Simulation summary

Calculations on Rb2MnSnS4 [I-4] with r²SCAN+rVV10 yield a n(Rb 4p) per atom summed over filled states of 6.0, a Rb 4p-band center vs. VBM (occupied states) of -10.66 eV, a n(Mn 3d) per atom summed over filled states of 5.3, a Mn 3d-band center vs. VBM (occupied states) of -2.58 eV, a n(Sn 5s) per atom summed over filled states of 1.2 and a Sn 5s-band center vs. VBM (occupied states) of -8.65 eV.
Calculations on KAgPb2 [Cmcm] with r2SCAN yield a n(Pb 6p) per atom summed over filled states of 2.7 and an EF-referenced center of mass of the occupied Pb 6p partial DOS of -2.17 eV.
With r2SCAN, we obtain for Y3RuO6 [R-3] a n(Y 4d) per atom summed over filled states of 1.2, an Y 4d-band center vs. VBM (occupied states) of -4.37 eV, a n(Ru 4d) per atom summed over filled states of 6.2, a Ru 4d-band center vs. VBM (occupied states) of -2.86 eV, a n(O 2p) per atom summed over filled states of 4.9 and an O 2p-band center vs. VBM (occupied states) of -3.98 eV.
With r²SCAN+U+rVV10, we obtain for CoH10As4O16 [P-1] a n(As 4p) per atom summed over filled states of 1.2, an As 4p-band center vs. VBM (occupied states) of -6.05 eV, a n(O 2p) per atom summed over filled states of 5.0 and an O 2p-band center vs. VBM (occupied states) of -3.83 eV.
Calculations on Nb6RhC4 [Cmcm] with r2SCAN yield a n(Nb 4d) per atom summed over filled states of 4.0, an EF-referenced center of mass of the occupied Nb 4d partial DOS of -3.66 eV, a n(Rh 4d) per atom summed over filled states of 8.2, an EF-referenced center of mass of the occupied Rh 4d partial DOS of -3.38 eV, a n(C 2p) per atom summed over filled states of 3.2 and an EF-referenced center of mass of the occupied C 2p partial DOS of -4.54 eV.
With r2SCAN, we obtain for Ba2SiO2S2 [P2_1/m] a n(S 3p) per atom summed over filled states of 5.1 and a S 3p-band center vs. VBM (occupied states) of -1.42 eV.
With r2SCAN, we obtain for YAu4 [I4/m] a n(Y 4d) per atom summed over filled states of 2.3, an EF-referenced center of mass of the occupied Y 4d partial DOS of -3.27 eV, a n(Au 5d) per atom summed over filled states of 9.7 and an EF-referenced center of mass of the occupied Au 5d partial DOS of -4.60 eV.
With r²SCAN+rVV10, we obtain for Al(OH)2At·2H2O [C2/c] a n(Al 3p) per atom summed over filled states of 0.7, an Al 3p-band center vs. VBM (occupied states) of -5.34 eV, a n(O 2p) per atom summed over filled states of 5.1, an O 2p-band center vs. VBM (occupied states) of -4.83 eV, a n(H 1s) per atom summed over filled states of 0.4 and a H 1s-band center vs. VBM (occupied states) of -7.64 eV.
Calculations on TiNb2Pt [Ama2] with r2SCAN yield a n(Ti 3d) per atom summed over filled states of 2.8, an EF-referenced center of mass of the occupied Ti 3d partial DOS of -1.68 eV, a n(Nb 4d) per atom summed over filled states of 4.3, an EF-referenced center of mass of the occupied Nb 4d partial DOS of -2.21 eV, a n(Pt 5d) per atom summed over filled states of 8.7 and an EF-referenced center of mass of the occupied Pt 5d partial DOS of -4.38 eV.
Calculations on La5AlSe4 [I4/m] with r²SCAN+rVV10 yield a n(La 5d) per atom summed over filled states of 2.1, an EF-referenced center of mass of the occupied La 5d partial DOS of -2.76 eV, a n(La 4f) per atom summed over filled states of 0.2, an EF-referenced center of mass of the occupied La 4f partial DOS of -2.21 eV, a n(Al 3p) per atom summed over filled states of 2.2 and an EF-referenced center of mass of the occupied Al 3p partial DOS of -0.87 eV.
With r2SCAN, we obtain for Hf4InAlN2 [P-6m2] a n(Al 3p) per atom summed over filled states of 2.2, an EF-referenced center of mass of the occupied Al 3p partial DOS of -2.84 eV, a n(N 2p) per atom summed over filled states of 4.0 and an EF-referenced center of mass of the occupied N 2p partial DOS of -5.90 eV.
Calculations on Ba2CuAsP [Cmc2_1] with r²SCAN+rVV10 yield a n(Ba 5p) per atom summed over filled states of 6.0, an EF-referenced center of mass of the occupied Ba 5p partial DOS of -13.16 eV, a n(Cu 3d) per atom summed over filled states of 9.7, an EF-referenced center of mass of the occupied Cu 3d partial DOS of -2.86 eV, a n(As 4s) per atom summed over filled states of 1.8 and an EF-referenced center of mass of the occupied As 4s partial DOS of -9.63 eV.
With r²SCAN+rVV10, we obtain for C8H20BNaO4 [P2_12_12] a n(H 1s) per atom summed over filled states of 0.7, a H 1s-band center vs. VBM (occupied states) of -4.59 eV, a n(B 2p) per atom summed over filled states of 1.1, a B 2p-band center vs. VBM (occupied states) of -5.42 eV, a n(C 2p) per atom summed over filled states of 3.0 and a C 2p-band center vs. VBM (occupied states) of -4.45 eV.
Calculations on K3LaEr2Se6 [C2/m] with r²SCAN+rVV10 yield a n(Se 4p) per atom summed over filled states of 4.9 and a Se 4p-band center vs. VBM (occupied states) of -1.42 eV.
With r2SCAN, we obtain for CrGe2 [Pnma] a n(Cr 3d) per atom summed over filled states of 5.2, an EF-referenced center of mass of the occupied Cr 3d partial DOS of -1.93 eV, a n(Ge 4s) per atom summed over filled states of 1.4, an EF-referenced center of mass of the occupied Ge 4s partial DOS of -8.48 eV, a n(Ge 4p) per atom summed over filled states of 2.7 and an EF-referenced center of mass of the occupied Ge 4p partial DOS of -3.81 eV.
Calculations on CsLaCl4 [Pnma] with r²SCAN+rVV10 yield a n(Cs 5p) per atom summed over filled states of 6.0, a Cs 5p-band center vs. VBM (occupied states) of -5.95 eV, a n(La 5d) per atom summed over filled states of 1.5, a n(La 4f) per atom summed over filled states of 0.2, a La 4f-band center vs. VBM (occupied states) of -1.26 eV and a n(Cl 3p) per atom summed over filled states of 5.5.
With r²SCAN+rVV10, we obtain for CeEuP2 [R-3m] a n(Ce 5d) per atom summed over filled states of 2.2, a n(Ce 4f) per atom summed over filled states of 0.9, an EF-referenced center of mass of the occupied Ce 4f partial DOS of -1.01 eV, a n(Eu 5d) per atom summed over filled states of 1.6, a n(Eu 4f) per atom summed over filled states of 6.8 and an EF-referenced center of mass of the occupied Eu 4f partial DOS of -0.30 eV.
With r²SCAN+rVV10, we obtain for Rb2Li2ZrSe4 [C2/m] a n(Rb 4p) per atom summed over filled states of 6.0, a Rb 4p-band center vs. VBM (occupied states) of -10.74 eV, a n(Zr 4d) per atom summed over filled states of 2.6, a n(Se 4p) per atom summed over filled states of 5.0 and a Se 4p-band center vs. VBM (occupied states) of -1.75 eV.
Calculations on MgNiRuGe [F-43m] with r2SCAN yield a n(Ge 4p) per atom summed over filled states of 3.2 and an EF-referenced center of mass of the occupied Ge 4p partial DOS of -4.79 eV.
Calculations on MnSb2F12 [P-1] with r²SCAN+U+rVV10 yield a n(Mn 3d) per atom summed over filled states of 5.1, a Mn 3d-band center vs. VBM (occupied states) of -1.33 eV, a n(Sb 5s) per atom summed over filled states of 0.6, a Sb 5s-band center vs. VBM (occupied states) of -8.88 eV, a n(Sb 5p) per atom summed over filled states of 0.8 and a Sb 5p-band center vs. VBM (occupied states) of -5.54 eV.
Calculations on Hf8Zn2C3N3 [P-3m1] with r2SCAN yield a n(Hf 5d) per atom summed over filled states of 2.8, an EF-referenced center of mass of the occupied Hf 5d partial DOS of -3.41 eV, a n(Zn 3d) per atom summed over filled states of 9.9, an EF-referenced center of mass of the occupied Zn 3d partial DOS of -6.88 eV, a n(C 2p) per atom summed over filled states of 3.4 and an EF-referenced center of mass of the occupied C 2p partial DOS of -3.37 eV.
With r2SCAN, we obtain for K2Ca(TeO3)2 [R-3m] a n(K 3p) per atom summed over filled states of 6.0, a K 3p-band center vs. VBM (occupied states) of -11.92 eV, a n(Te 5s) per atom summed over filled states of 1.2, a Te 5s-band center vs. VBM (occupied states) of -7.82 eV, a n(Te 5p) per atom summed over filled states of 2.0 and a Te 5p-band center vs. VBM (occupied states) of -3.76 eV.
With r²SCAN+rVV10, we obtain for La2GeTe [R-3m] a n(La 5d) per atom summed over filled states of 2.0, a n(La 4f) per atom summed over filled states of 0.1, an EF-referenced center of mass of the occupied La 4f partial DOS of -1.17 eV, a n(Ge 4s) per atom summed over filled states of 1.4, an EF-referenced center of mass of the occupied Ge 4s partial DOS of -7.04 eV and a n(Ge 4p) per atom summed over filled states of 3.2.
With r2SCAN, we obtain for La3ZnAl2 [P4/mmm] a n(Al 3p) per atom summed over filled states of 1.9 and an EF-referenced center of mass of the occupied Al 3p partial DOS of -1.36 eV.